Calculated properties

compound	symmetry	functional	remark	ΔEf [eV/atom]
ZrReSi	P-62m	TPSS	doubtful: it includes the strain energy of another functional's geometry	-0.82
tetragonal ordered Ba0.5Sr0.5HfO3	P4/mmm, No. 123	SevenNet-0 (machine-learned potential)	-	-3.41
tetragonal thorium diarsenide	-	r2SCAN+SOC	-	-1.22
trigonal ordered In0.5Al0.5Sb	P3m1, No. 156	DFT (PBE)	-	-0.12
Ba2AsTaO6	Fm-3m	DFT (PBE)	-	-2.50
tetragonal K2SbNbO6	P4/mmm, No. 123	SevenNet-0 (machine-learned potential)	-	-2.02
trigonal Sn6C5Ge	P31m, No. 157	r2SCAN meta-GGA	-	0.70
monoclinic Sc5GaN6	C2/m, No. 12	DFT (PBEsol)	-	-1.72
monoclinic ordered Ba0.5Ca0.5Sb2	Pm, No. 6	DFT (PBEsol)	-	-0.70
tetragonal SrCaHfNbO6	I-4, No. 82	DFT (PBE)	doubtful: it includes the strain energy of another functional's geometry	-3.05
tetragonal EuIn2Si2	P4mm, No. 99	PET-OMat-S (machine-learned potential)	-	0.01
tetragonal PtNi4Si5	P4/mmm, No. 123	rev-vdW-DF2	-	-0.24